Calculated properties

According to r²SCAN, Cs2 F6 Hf1 (P-3m1, #164) has an energy separation between the two highest valence bands of 0.00 eV.

At the r²SCAN level, Ba3TiNb4O15 (Pc) shows an energy separation between the two highest valence bands of 0.00 eV.

According to r²SCAN, LaCuSnS3 (P21/m) has an energy separation between the two highest valence bands of 0.13 eV.

According to r²SCAN, Ca2 O2 S2 Sn1 (C2/m, #12) has an energy separation between the two highest valence bands of 0.53 eV.

At the r²SCAN level, TlPF6 (R-3m) shows an energy separation between the two highest valence bands of 0.96 eV.

According to r²SCAN, ordered Rb0.75Li0.25Pb (Cmcm, #63) has an energy separation between the two highest valence bands of 0.20 eV.

According to r2SCAN+rVV10, Br2 Cl1 Sr1 Tl1 (Cmcm, #63) has an energy separation between the two highest valence bands of 0.27 eV.

According to r²SCAN, K2Bi(IO3)5 (Aem2) has an energy separation between the two highest valence bands of 0.03 eV.

According to r²SCAN, O6 Pt1 Sr1 W1 (P312, #149) has an energy separation between the two highest valence bands of 0.23 eV.

At the r²SCAN level, Na10O3Br4 (I4/mmm) shows an energy separation between the two highest valence bands of 0.00 eV.

According to r2SCAN+rVV10, Tl2Ag2ThTe4 (C2/m) has an energy separation between the two highest valence bands of 0.21 eV.

At the r²SCAN level, Li1 N4 Re1 Sr2 (P21/m, #11) shows an energy separation between the two highest valence bands of 0.19 eV.

According to r2SCAN+rVV10, Na1 Pa1 Se4 Tl2 (P2/m, #10) has an energy separation between the two highest valence bands of 0.66 eV.

At the r2SCAN+rVV10 level, At6 Cs2 Hf1 (Fm-3m, #225) shows an energy separation between the two highest valence bands of 0.00 eV.

At the r2SCAN+rVV10 level, C2H6N8O5 (P-1, #2) shows an energy separation between the two highest valence bands of 0.01 eV.

According to r²SCAN, Ge1 Ru1 S1 (Pmn21, #31) has an energy separation between the two highest valence bands of 0.00 eV.